First-principles data

When an O atom (bonded to 1 In and 2 Ga; 3.05 Å from the defect) at interstitial H (charge -1; as H on metal; nearest metals Ga at 1.6 Å, Zn at 1.7 Å, Ga at 3.1 Å, Ga at 3.1 Å and Ga at 3.1 Å) in reduced-density amorphous InGaZnO4 (ρ = 5.53 g cm⁻³) is calculated with r²SCAN (remark: such values missed their lab check; a learned potential made the glass; usually not the lowest form at this charge), the C_Q(¹⁷O) is 5.60 MHz and the EFG asymmetry parameter η is 0.68.